Within DFT (LDA), triclinic Na6Si2O6(O2) (P1) (compare: mixture) is found to have a band gap calculated within the local density approximation of 2.67 eV. tetragonal Th6Pb2C (I4/mmm) was studied in r²SCAN+rVV10, where its bulk modulus K equals 70 GPa. rhombohedral Eu2PtSbCl (R3m) was studied in DFT (r2SCAN), where its atomic volume equals 27.3 Å³/atom. orthorhombic indium oxychloride (Pmmn) was studied in r²SCAN+rVV10, where its atomic volume equals 19.4 Å³/atom.